Calculated properties

CaSiTeO6 (#149); HSE06; calculated energy gap 5.64 eV
Cu2Mg2Hg3CdGa2Te10 (C2), temperature: 300; r2SCAN+rVV10; κL along c at 300 K (r2SCAN-BTE) 0.87 W/mK
BaC6Te (#161); r2SCAN; dh 6.0 pC/N; lowest eigenvalue of the piezoelectric strain tensor d_3jk (field along polar axis 3) -16.3 pC/N; highest piezoelectric charge constant in shear 48.2 pC/N; k²_max (thickness-shear mode) 13.9 %
MoZn2 (#194); PBEsol; shear modulus G 92 GPa; Young's modulus E 236 GPa
Pd5InAs (#123), H_{i}; r2SCAN (remark: sensitive to the k-mesh); binding energy of a single interstitial H atom -0.69 eV
Zn16Zr15TiN32 (#156); r2SCAN; formation energy per atom -1.11 eV/atom
LiCu2O3 (#119); r2SCAN; maximum magnetic moment on an individual atom 0.22 μB; μ0M 0.00 T; spin polarization ratio at the Fermi energy (absolute value) 0.00 %; energy of the lowest non-ferromagnetic order relative to the ferromagnetic state -8 meV per magnetic atom
CuMgV2O7 (#13); r2SCAN+U; maximum magnetic moment on an individual atom 0.71 μB; μ0M 0.00 T; energy of the lowest non-ferromagnetic order relative to the ferromagnetic state -4 meV per magnetic atom